Calculated properties

bare TiN(100), surface N atom (bonded to 5 Ti, and to Ru of the adsorbate; 0.1 Å below the adsorbate-free surface's top heavy atom) beside the adsorbed product of the step RuO4 → RuO3* + O*, coverage 0.86 per nm²
functional: r2SCAN+rVV10
remark: may be in another magnetic state; the product may have lower forms
shortest N-Ti bond distance: 2.05 Å
longest N–Ti bond: 2.31 Å
substrate–adsorbate bond distance d(N–Ru): 2.07 Å